Computed values

With r2SCAN+rVV10, we obtain for tetragonal Ba2CuAuN (space group P4/mmm) an average Bader volume per Ba atom of 25.8 Å3, an average Bader volume per Cu atom of 18.4 Å3, an average Bader volume per Au atom of 34.3 Å3 and an average Bader volume per N atom of 15.1 Å3. Calculations on orthorhombic CaAuInAl (space group Cmc21) with DFT-r2SCAN yield a DOS(EF) of 0.28 per eV per atom. Calculations on orthorhombic K3TlF4 (space group Amm2) with r2SCAN shifted to the HSE06 gap yield a direct absorption onset at α = 1 μm⁻¹ of 5.21 eV, a calculated excess of the optical onset over the energy gap of 0.53 eV, a direct absorption onset at α = 10 μm⁻¹ of 5.36 eV, an α_direct at λ = 589 nm of 0.00 per μm and an ideal solar cell efficiency for a 0.5 μm thick absorber with direct absorption only of 0.0 %. Calculations on hexagonal ThAu2 (space group P6/mmm) with DFT-r2SCAN yield a lightness (L*) of 81, a colour parameter a* of -2, a CIELAB yellow-blue coordinate b* of 17 and a C* of 18. With DFT-r2SCAN, we obtain for tetragonal Eu2Sc2Sn2O (space group I4/mmm) a Eu 5d PDOS at EF (states/eV/Eu atom) of 0.077, a Eu 4f PDOS at EF (states/eV/Eu atom) of 0.15, a Sc 3d PDOS at EF (states/eV/Sc atom) of 0.20, a Sn 5s PDOS at EF (states/eV/Sn atom) of 0.005, a Sn 5p PDOS at EF (states/eV/Sn atom) of 0.091 and an O 2p PDOS at EF (states/eV/O atom) of 0.015. With r2SCAN+U+rVV10, we obtain for monoclinic LiTlFeCl5 (space group C2/c) a ΔE_hull of 44 meV per atom, a crystal density of 3.52 g/cm^3 and a formation enthalpy with spin-orbit coupling of -1.287 eV atom⁻¹. Calculations on orthorhombic Fr5AuH4 (space group Immm) with r2SCAN+rVV10 yield an average volume per atom of 36 Å³/atom. Calculations on monoclinic ZrTe2S (space group P21/m) with r2SCAN+rVV10 yield a B0 of 26 GPa.